Simulation summary

Crystal & Space group & Case & Method & Remark & Result \\
\hline
NaCN4H3O & Pmma & P substituting for C, 1 in 4 & rev-vdW-DF2 & - & substitution energy 1.97 eV \\
(100)-oriented tetragonal cesium lithium magnesium sulfide CsLiMgS₂ surface & I4̄m2, tetragonal & 4.2-Å-thick slab & SCAN+rVV10 & - & ionization energy 4.78 eV \\
monoclinic ordered Ga₀.₂₅Al₀.₇₅P₀.₅Sb₀.₅ & Cm, monoclinic & - & HSE06 & - & transverse speed of sound in a polycrystal 3.259 km/s; elastic Debye temperature 370.6 K \\
tetragonal yttrium nickel thallium germanide Y₂Ni₃TlGe₄ & P4̄m2, tetragonal & - & HSE06 & - & volume 17.3 Å³ per atom \\
orthorhombic lutetium aluminum silicide LuAlSi & Cmcm, orthorhombic & - & r2SCAN+SOC & - & density of states within about 0.4 eV of the Fermi level 0.272 states/eV per atom \\
TiMnPtAl & F-43m & - & GGA-PBEsol & - & Poisson's ratio (Hill average) 0.279; longitudinal speed of sound in a polycrystal 5.945 km/s; transverse speed of sound in a polycrystal 3.291 km/s; elastic Debye temperature 459.8 K \\
CaMgGa2Al & - & (100) film, about 11 Å thick, with Ge for the outermost Al & r²SCAN & - & work function 3.86 eV \\
tetragonal silver copper bismuth fluoride AgCu₂BiF₈ & I422, tetragonal & neutral F-site vacancy (VF), 24-atom supercell, referenced to the pure elements & SevenNet-0 (machine-learned potential) & - & formation energy 2.71 eV \\
Co2AuSe4 & I41/amd & neutral B interstitial, 28-atom cell, from the pure elements & AM05 & doubtful: it includes the strain energy of another functional's geometry & formation energy 1.21 eV \\
cubic Mg-Sc-Ni compound MgScNi₄ & F4̄3m, cubic & Zn atom occupying a Ni lattice site (ZnNi), 1 of 16 replaced & HSE06 & doubtful: it includes the strain energy of another functional's geometry & substitution energy -0.22 eV \\
(110)-oriented tetragonal Y-Rh-In compound Y₃Rh₂In surface & P4/mmm, tetragonal & 7.2-Å-thick slab & vdW-DF2 & doubtful & density of states within about 0.2 eV of the Fermi level 0.866 states/eV per atom \\
monoclinic palladium nickel germanide PdNi₂Ge₂ & Pm, monoclinic & - & GGA-PBEsol & - & lowest optical phonon at the zone centre (negative if imaginary) 83.66 cm⁻¹ \\